Task: estimate the r2SCAN meta-GGA result for SrScCmO4 (Cmc2_1, No. 36).
Answer: principal EFG component V_zz at the Sr site 7.15 ×10²¹ V/m², EFG asymmetry (Sr) 0.71, magnitude of the Sr quadrupole coupling constant 52.7 MHz, highest pure quadrupole resonance frequency of strontium 8.42 MHz, principal EFG component V_zz at the Sc site 3.68 ×10²¹ V/m² and EFG asymmetry (Sc) 0.64

Task: estimate the r2SCAN meta-GGA result for Rb2BiF5 (Pnma, No. 62).
Answer: magnitude of the Bi quadrupole coupling constant 173 MHz and highest pure quadrupole resonance frequency of bismuth 28.4 MHz

Task: estimate the HSE06 hybrid DFT result for Ag2Hf3OF12 (R-3m).
Answer: computed direct gap E_g^dir 5.15 eV, bandgap calculated with spin–orbit coupling (SOC) 5.02 eV and computed spin-orbit-corrected direct band-gap energy 5.05 eV

Q: What does r2SCAN+rVV10 give for CrTe5 (P2/m)?
A: The bandgap calculated with spin–orbit coupling (SOC) is 0.00 eV.

Task: estimate the r2SCAN meta-GGA result for LaAu5Ga2 (Immm).
Answer: imaginary part of the dielectric constant due to interband transitions at 3 eV 8.0 and imaginary part of the dielectric constant due to interband transitions at 5 eV 6.7

Q: What does r2SCAN meta-GGA give for La2Cu4Ga3Sn (P-4m2, No. 115)?
A: The mean Bader atomic volume of lanthanum is 22.2 Å^3, the mean Bader atomic volume of copper is 16.8 Å^3, the mean Bader atomic volume of gallium is 18.6 Å^3 and the mean Bader atomic volume of tin is 23.3 Å^3.

Task: estimate the r2SCAN+U result for Sr3Mn2TiO9 (P-3m1, No. 164).
Answer: energy above hull (E_hull) 11 meV/atom and crystal density 5.55 g/cm³

Task: estimate the r2SCAN meta-GGA result for ZnGaAl (I4mm, No. 107).
Answer: computed E_gap 0.00 eV

Task: estimate the r2SCAN+U result for Li4CoCrO6 (C2, No. 5).
Answer: energy above hull (E_hull) 61 meV/atom and crystal density 3.98 g/cm³

Task: estimate the r2SCAN meta-GGA result for Rb6Si10O23 (Amm2, No. 38).
Answer: energy above hull (E_hull) 7 meV/atom, atomization energy per atom 5.81 eV atom⁻¹ and crystal density 3.09 g/cm³

Task: estimate the r2SCAN meta-GGA result for Mg4RuPtSi2 (P-6m2, No. 187).
Answer: reflectance at a wavelength of 450 nm 46 %, reflectance at a wavelength of 550 nm 49 %, reflectance at a wavelength of 633 nm 47 % and reflectance at a wavelength of 650 nm 49 %

Task: estimate the r2SCAN meta-GGA result for HfTi3CN3 (Pm-3m, No. 221).
Answer: principal EFG component V_zz at the Hf site 0.00 ×10²¹ V/m², principal EFG component V_zz at the Ti site -3.44 ×10²¹ V/m², EFG asymmetry (Ti) 0.00, magnitude of the Ti quadrupole coupling constant 20.5 MHz, highest pure quadrupole resonance frequency of titanium 4.40 MHz and principal EFG component V_zz at the C site 0.00 ×10²¹ V/m²